Computed values

compound  symmetry  system  method  remark  result
CrHfCN  Fdd2  -  RPA@PBEsol  doubtful: it includes the strain energy of another functional's geometry  energy relative to the I-4m2 order -3.661 meV/atom
PtAgCuAl₅  P3m1, #156  -  M06-SX  -  calculated band gap 0.00 eV
Y₆Fe₄AgAu  I4/mmm, #139  -  PBEsol  -  net magnetic moment 0.38 μB per atom
Hf₆AlGaN  P3m1, #156  -  PET-OMat-S (machine-learned potential)  -  elastic constant C44 59.39 GPa; Poisson's ratio (Hill average) 0.285; longitudinal speed of sound in a polycrystal 4.227 km/s; transverse speed of sound in a polycrystal 2.319 km/s; elastic Debye temperature 291.7 K
PbCd4SSe4  R3m  -  MACE-MPA-0 (machine-learned potential)  without LO-TO splitting  highest zone-center phonon frequency 208 cm⁻¹
Sb₂InSn  P4/mmm, #123  -2% biaxial strain parallel to (001)  optB88-vdW  doubtful  energy relative to the unstrained cell 9.517 meV/atom
V₈Ni  I4/mmm, #139  -  BLYP  -  density of states within about 0.2 eV of the Fermi level 1.062 states/eV per atom
ordered Hg₀.₂Zn₀.₈S₀.₄Te₀.₆  Cm, #8  -0.75% biaxial strain parallel to (001)  CHGNet 0.3.0+D3(BJ) (machine-learned potential)  -  volume 25.6 Å³ per atom